DFT results

With rev-vdW-DF2 on r²SCAN+rVV10 geometries, we obtain for the reaction Ta-O + H2O → Ta-OH + H-O of one molecule with one Ta-O bond in a-Ta₂O₅ (mean of representative bonds, n = 3) (remark: the same calculation in r2SCAN+rVV10 missed its lab check on reaction energies; a learned potential made the glass; the search is unsure in glasses with a metal; at some sites the attacked bond doesn't fully break) an energy of reaction from the separated gas molecule and glass, negative when energetically favored of 0.27 eV.

Calculations on an O vacancy near the interface of SiO₂ on the polar faces of GaN (GaN(000-1)/a-SiO₂, N face, interface 2, 2.7 Å into a-SiO₂, site coordinated by 2 Si) with r2SCAN meta-GGA (remark: one site in one model; shallow levels aren't counted) yield a lowest-energy charge state over the entire GaN bandgap of 2 e.

With r²SCAN+rVV10, we obtain for w-Al₀.₇₅Sc₀.₂₅N with 12.5% Zr and 4.17% compensating vacancies on the cation sublattice (fully relaxed Al₂₈Sc₁₂Zr₆N₄₈ supercell, one special quasi-random structure) (remark: this method missed its lab check) an electronic dielectric constant in the basal plane of 5.30 and a high-frequency relative permittivity ε_∞ along c of 5.56.

With r²SCAN+rVV10, we obtain for a freestanding HfO₂ membrane with (-111) faces and 5 cation layers, derived from the monoclinic P21/c polymorph (pristine surfaces, ε_biaxial = +3%) (remark: not checked against measurements) an ECN of cation layer 1 from each surface, averaged over the two sides of 5.6, an ECN of cation layer 2 from each surface, averaged over the two sides of 6.6 and an ECN of cation layer 3 from each surface, averaged over the two sides of 6.6.

Calculations on an O atom (bonded to 2 In and 1 Ga at 1.87 to 2.20 Å) in amorphous 2:3:1 indium-gallium-zinc oxide (no defects, quench #1) with r2SCAN meta-GGA (remark: such values missed their lab check; a learned potential made the glass) yield a ¹⁷O NMR quadrupolar coupling parameter C_Q of 5.31 MHz and a η (EFG) of 0.29.

With HSE06-D3(BJ)//r²SCAN+rVV10, we obtain for tetrakis(dimethylamido)hafnium adsorbed on a full inhibitor layer of acetylacetone (enol) (bound by Hacac + NH2* → C5H7O2* + NH3; 3.4 per nm²) on a-Si₃N₄ with 4.3 NH₂/nm² and 4.3 NH/nm² (A = 1.16 nm² per cell) (remark: not checked against measurements; one patch of a glass that a learned potential made; the slab has a lower form) a molecular adsorption energy (negative if bound) of -0.93 eV.

Calculations on an In atom (bonded to 6 O at 2.08 to 2.33 Å) in indium gallium oxide (amorphous, 2 In per 1 Ga) (no defects, quench #1) with LAK on r²SCAN geometries (remark: such values missed their lab check, which had only other elements; a learned potential made the glass) yield a quadrupole coupling constant C_Q of ¹¹⁵In of 91 MHz.

Calculations on gaseous Zn(SMe)2⁺ (doublet, cation of: bis(methanethiolato)zinc) with ωB97X-D3(BJ) yield a minimum center–ligand bond length r(Zn–S) of 2.114 angstrom, a maximum Zn–S distance (central atom to ligand) of 2.276 angstrom and a S-Zn-S bond angle of 174 degrees.

Calculations on the aqueous cleavage of the Hf-O bond of Hf(OH)3-OHf(OH)3 (a cluster model of HfO2) by OH⁻ (no further explicit waters, etchant at 1 mol/L, hydrolysis) with PBE0-D3(BJ)/SMD//B3LYP-D4 (remark: this method missed its lab check; includes the metal's uptake of water; the metal may hold too few waters; with so few waters the separated reactants lie too high, so the etchant seems too reactive; forms with a further bridge, which can be much lower, were left out) yield a ΔG_RC relative to isolated reactants (T = 25 °C) of -91.0 kJ/mol, a ΔG‡ (Hf–O cleavage, 25 °C, vs. separated reactants) of -2.5 kJ/mol and a free energy of the product complex with respect to the isolated reactants at 25 °C of -9.6 kJ/mol.

Calculations on the complex formed by germanium replacing aluminum and an aluminum vacancy in wurtzite AlN in P6₃mc (ground-state structure at each charge state q) with DD-r²SCAN (remark: not checked against measurements) yield a lowest of the three principal elastic dipole components, charge -1, Fermi level pinned to the VBM (positive = lattice dilation) of -4.4 eV, a middle principal elastic dipole moment at charge -1, Fermi level at VBM (sign convention: positive expands the crystal) of 11.1 eV and a maximum principal elastic dipole, charge -1, E_F − E_VBM = 0 (positive for expansion) of 11.3 eV.

With B3LYP-D4/C-PCM, we obtain for the first transition state in the aqueous cleavage of the Si-Si bond of SiH2(SiH3)-SiH3 (a cluster model of silicon) by F⁻ (3 further explicit waters, etchant at 1 mol/L, associative path; at this point: Si-F forms) a length of the Si–Si bond to the leaving group of 2.342 angstrom, a magnitude of the imaginary frequency ν‡ of 96 cm⁻¹, a silicon–fluorine separation along the forming bond of 2.167 angstrom and a ∠(incoming group···central atom–leaving group) of 79 degrees.

Calculations on atomic N adsorbed on Si-terminated CoSi2(111) precovered with 16.1 Si per nm² (in-plane cell area 1.12 nm²) with RPBE//rev-vdW-DF2 (remark: the same calculation in rev-vdW-DF2 missed its lab check on clean surfaces; the surface itself rearranges) yield a formation energy with NH₃(g) and H₂(g) as reference states of 1.57 eV and a change in adsorbate binding energy from the clean surface (positive = weakened, negative = strengthened) of -0.20 eV.

With rev-vdW-DF2 on r²SCAN+rVV10 geometries, we obtain for the reaction Si-O + HCl → Si-Cl + H-O of one molecule with one Si-O bond in carbon-doped oxide (SiCOH) with one CH3 per Si (amorphous Si₂₂C₂₂O₃₃H₆₆ model) (at one 1.64 Å bond picked for a low transition state, with the attacked Si bonded to O at 1.62, O at 1.64, O at 1.65 and C at 1.84 Å, and the leaving O to 2 Si at an angle of 127° to the bond) (remark: barely checked against measurements; the glass is a bond-switching model; probably about 0.2 eV too low, to judge by coupled cluster on molecules) a TS energy (relative to the isolated molecule and bare glass) of 0.75 eV and a reaction barrier measured from the molecule's most stable state beside the bond of 1.24 eV.

Calculations on the reaction Cl* + SiH3Cl → H* + SiH2Cl2 on Cl/Si(100)-(2×1) at one Cl per dimer atom (A = 1.18 nm² per cell) with ωB97M-V//r²SCAN+rVV10 with a CCSD(T) cluster correction (remark: r2SCAN+rVV10 missed its lab check on barriers) yield a saddle-point energy relative to the isolated reactants of 1.41 eV.

With PBEsol on r²SCAN geometries, we obtain for one impact of a neutral 15 eV He atom on bare W(100) (incident along the normal, on a line that passes 1.87 Å from W at the top and 1.94 Å from W at the top, slab at 0 K, at the moment of the greatest force on the projectile) (remark: not checked against measurements; one trajectory, not a mean) a potential energy change ΔE_pot from the resting slab and far-off projectile of 13.74 eV.

Calculations on perovskite BaSnO3 ((001) film at -2% biaxial strain, space group I4/mcm, pseudocubic axes a ≤ b, single domain at 0 K and fixed strain) with r²SCAN+rVV10 with PBEsol's Born charges and ε∞ (remark: not checked against measurements) yield a secant permittivity along the film normal between ±1 MV/cm of 20.6, an induced polarization along the film normal at E = 1 MV/cm of 1.74 μC cm⁻² and a dielectric energy storage density under a field of 1 MV/cm perpendicular to the film of 0.87 J/cm³.